Simulation summary

Rb3Li2HgF9 (P-3m1) was studied in r²SCAN, where its electron mass (in the ab plane) equals 3.8 m_e and its electron mass (along c) equals 6.1 m_e.
Within r²SCAN, Al3Au6Ca2 (R-3c, rhombohedral) is found to have a colour CIELAB (L*) of 82, a colour CIELAB (a*) of 1, a colour CIELAB (b*) of 7 and a colour CIELAB (C*) of 7.